compound	symmetry	system	functional	remark	result
Ta2W5	R-3m	(0001) surface, 12.9 Å film	HSE06	-	calculated band gap 0.0 eV
PdZrGe	P21/m, No. 11	neutral Pd-on-Zr antisite defect (next to 5 Ge, 6 Pd and 4 Zr), 36-atom host supercell	r2SCAN	-	mean outward shift of the defect site's first shell of neighbours -0.016 Å; largest shift of a host atom 0.121 Å
eta2-AlCu	C2/m	Pd substituting for Al (next to 5 Al and 6 Cu), 1 in 15	PBEsol	-	substitution energy -0.5 eV
(100)-oriented PdMnP surface	P4/nmm, No. 129	3.6 Å thick film	HSE12s	-	spin polarisation near the Fermi level 92.78 %; largest spin moment on one atom 4.333 μB
AlGaMgSeS2Te	P1, No. 1	-	HSE06	-	volume 26 Å³/atom
SnZnKCs	P21/m, No. 11	neutral Sn vacancy, 32-atom cell, μi = μi(pure element)	vdW-DF2	doubtful: it includes the strain energy of another functional's geometry	defect formation energy 1.9 eV
FeMnCaC2	Fdd2, No. 43	-	r2SCAN	doubtful: it includes the strain energy of another functional's geometry	energy of formation -0.1 eV/atom
Al28In7As12S2Sb21	P1, No. 1	dopants on nearby sites	HSE06	doubtful: it includes the strain energy of another functional's geometry	interaction energy of the pair (negative for attraction) -0.492 eV
Pd2Au3In2	C2/m	(100) surface, 8.6 Å film	vdW-DF-C09	doubtful	density of states within about 0.2 eV of the Fermi level 0.401 states/eV per atom
GaNi14Ta	P4/mmm, No. 123	neutral Ni vacancy (site 1 of 5), 32-atom host supercell	r2SCAN	-	mean outward shift of the defect site's first shell of neighbours -0.031 Å; largest shift of a host atom 0.042 Å
CsTiSe2	C2/c	-	r2SCAN	-	shear modulus (Hill average) 7.04 GPa; Young's modulus (Hill average) 18.24 GPa; largest spin moment on one atom 0.861 μB; Poisson's ratio (Hill average) 0.295; longitudinal speed of sound in a polycrystal 2.491 km/s; transverse speed of sound in a polycrystal 1.343 km/s
(10-10)-oriented In3NiRh2Y3 surface	P-62m, No. 189	6.4 Å thick film	r2SCAN+rVV10	-	work function 3.3 eV